{"compound": "pyrite-type ruthenium(IV) oxide", "lab value": "bulk modulus = 399 GPa (cubic Pa-3)", "method": "r²SCAN", "bulk modulus B [GPa]": 267}
{"compound": "Fe6ScSi6", "space_group": "P6/mmm", "method": "GGA-PBEsol", "ΔHf [eV/atom]": -0.60}
{"compound": "Mn2Cu3SbO6", "space_group": "C2/m", "system": "start: HSE06", "method": "spin-polarised G0W0 from HSE06", "HSE06+G0W0 offset of the lowest empty d level above the conduction band minimum [eV]": 2.87}
{"compound": "PtLaP", "space_group": "P6_3/mmc", "method": "the relaxation of a second structure type (r2SCAN)", "DFT bandgap difference (half-Heusler minus original structure) [eV]": 0.00, "volume change on transformation to the half-Heusler structure [%]": 10.4}